DFT results

Substitutional yttrium on the zirconium site paired with substitutional fluorine on the oxygen site (Y_Zr–F_O) in m-zirconia (in its lowest form at each charge) was studied in HSEsol (remark: not checked against measurements), where its relaxation volume of the defect with charge +1, electron chemical potential at the VBM equals 4.4 Å³ and its V_rel (q = +1, E_F = CBM) equals 5.5 Å³.
An oxygen self-interstitial paired with substitutional titanium on the hafnium site (O_i–Ti_Hf) in ferroelectric orthorhombic hafnium oxide (charge +1, spin 1/2, about C1 symmetry, nucleus: Hf with 7 O at 2.03 to 2.25 Å, 4.61 Å from the atom with the most spin) was studied in r2SCAN on HSE06 geometries (remark: this charge is never the stable one; the electron may be partly the host's own; the isotropic part lacks core polarization), where its isotropic hyperfine coupling constant of ¹⁷⁷Hf equals 4.70 MHz and its dipolar ¹⁷⁷Hf hyperfine coupling constant T (A∥ = a_iso + 2T) equals 0.72 MHz.
Within RPBE on r2SCAN geometries, Be substituted at the Ti position in non-crystalline Ti42Si8N50 (mean over sites) (remark: not checked against measurements; a learned potential made the glass; only 1 site gave a value; sites were chosen for an easy hop of the host's atom) is found to have a ΔQ relative to Ti self-diffusion (ΔE_m − E_b, vacancy mechanism, E_b > 0 for attraction) of -1.05 eV.
Within DFT (r2SCAN), an O atom (bonded to 3 Ga and 1 Zn at 1.91 to 2.04 Å) in amorphous gallium zinc oxide with an atomic Ga:Zn ratio of 1:1 (defect-free, quenched sample 3) (remark: such values missed their lab check; a learned potential made the glass) is found to have a ¹⁷O quadrupolar coupling constant C_Q of 1.11 MHz and a quadrupolar asymmetry parameter η_Q of 0.48.